| Compound | Space group | System | Method | Remark | Result | measured |
|---|---|---|---|---|---|---|
| NaPb₃ | P4/mmm | -2.25% biaxial strain parallel to (110) | r²SCAN | - | theoretical bandgap energy 0.0 eV | unstrained NaPb3 (cubic, Pm-3m): band gap = 0 eV (a metal, no gap) |
| Cs₂ZrCl₃Br₃ | R3m | under 3 GPa | GGA-PBEsol | - | unit-cell edge length a 7.135 Å; c-axis length 17.37 Å; density 4.574 g/cm3; ⟨dNN⟩ 2.737 Å; mean distance between the zirconium site and the 6 closest atoms 2.519 Å | - |
| BaSrW₂O₈ | I4̄ | +0.75% biaxial strain parallel to (001) | LAK | - | strain energy Es 0.443 meV per atom; average in-plane stress (σxx + σyy)/2 (tensile > 0) 0.926 GPa | - |
| Ni₂Cu₃ | I4/mmm | +3% uniaxial deformation along [110] | r²SCAN | doubtful | mean density of states in a window of roughly ±0.2 eV centred on EF 0.724 states/eV per atom | - |